Simulation summary

crystal  method  remark  result
amorphous Hf37La31Al25Ta7 oxide  r²SCAN+rVV10  a learned potential made the glass; this method failed its lab check; its conductivities tend to be low  Allen-Feldman thermal conductivity (100 K) 0.377 W/(m K); Allen-Feldman thermal conductivity (150 K) 0.513 W/(m K); Allen-Feldman thermal conductivity (200 K) 0.615 W/(m K); Allen-Feldman thermal conductivity (250 K) 0.690 W/(m K); Allen-Feldman thermal conductivity (400 K) 0.812 W/(m K); Allen-Feldman thermal conductivity (500 K) 0.850 W/(m K)
amorphous Ti73Pb27 oxide  r²SCAN+rVV10  a learned potential made the glass; this method failed its lab check; its conductivities tend to be low  Allen-Feldman thermal conductivity (100 K) 0.384 W/(m K); Allen-Feldman thermal conductivity (150 K) 0.560 W/(m K); Allen-Feldman thermal conductivity (200 K) 0.689 W/(m K); Allen-Feldman thermal conductivity (250 K) 0.781 W/(m K); Allen-Feldman thermal conductivity (400 K) 0.930 W/(m K); Allen-Feldman thermal conductivity (500 K) 0.976 W/(m K)
AlSiLaON glass (26.1 at.% Al, 9 at.% Si, 7.7 at.% La, 34.3 at.% O and 22.9 at.% N)  r²SCAN+rVV10  a learned potential made the glass; this method failed its lab check; its conductivities tend to be low  Allen-Feldman thermal conductivity (100 K) 0.396 W/(m K); Allen-Feldman thermal conductivity (150 K) 0.615 W/(m K); Allen-Feldman thermal conductivity (200 K) 0.781 W/(m K); Allen-Feldman thermal conductivity (250 K) 0.903 W/(m K); Allen-Feldman thermal conductivity (400 K) 1.11 W/(m K); Allen-Feldman thermal conductivity (500 K) 1.18 W/(m K)
titanium hafnium tantalum oxide glass (Hf/(Ti+Hf+Ta) = 0.28, Ta/(Ti+Hf+Ta) = 0.23)  r²SCAN+rVV10  a learned potential made the glass; this method failed its lab check; its conductivities tend to be low  Allen-Feldman thermal conductivity (100 K) 0.391 W/(m K); Allen-Feldman thermal conductivity (150 K) 0.560 W/(m K); Allen-Feldman thermal conductivity (200 K) 0.691 W/(m K); Allen-Feldman thermal conductivity (250 K) 0.788 W/(m K); Allen-Feldman thermal conductivity (400 K) 0.952 W/(m K); Allen-Feldman thermal conductivity (500 K) 1.01 W/(m K)
HfSiNO glass (atomic ratio Hf:Si:N:O = 18.2:18.2:18.2:45.5)  r²SCAN+rVV10  a learned potential made the glass; this method failed its lab check; its conductivities tend to be low  Allen-Feldman thermal conductivity (600 K) 0.805 W/(m K)
amorphous In59Hf30Sn11 oxide  r²SCAN+rVV10  a learned potential made the glass; this method failed its lab check; its conductivities tend to be low  Allen-Feldman thermal conductivity (100 K) 0.430 W/(m K); Allen-Feldman thermal conductivity (150 K) 0.573 W/(m K); Allen-Feldman thermal conductivity (200 K) 0.676 W/(m K); Allen-Feldman thermal conductivity (250 K) 0.748 W/(m K); Allen-Feldman thermal conductivity (400 K) 0.859 W/(m K); Allen-Feldman thermal conductivity (500 K) 0.893 W/(m K)
SiLaAlON glass (25.8 at.% Si, 7.3 at.% La, 5.4 at.% Al, 43 at.% O and 18.4 at.% N)  r²SCAN+rVV10  a learned potential made the glass; this method failed its lab check; its conductivities tend to be low  Allen-Feldman thermal conductivity (100 K) 0.375 W/(m K); Allen-Feldman thermal conductivity (150 K) 0.556 W/(m K); Allen-Feldman thermal conductivity (200 K) 0.690 W/(m K); Allen-Feldman thermal conductivity (250 K) 0.788 W/(m K); Allen-Feldman thermal conductivity (400 K) 0.960 W/(m K); Allen-Feldman thermal conductivity (500 K) 1.02 W/(m K)
zinc tin hafnium oxide glass (Sn/(Zn+Sn+Hf) = 0.4, Hf/(Zn+Sn+Hf) = 0.17)  r²SCAN+rVV10  a learned potential made the glass; this method failed its lab check; its conductivities tend to be low  Allen-Feldman thermal conductivity (600 K) 0.925 W/(m K)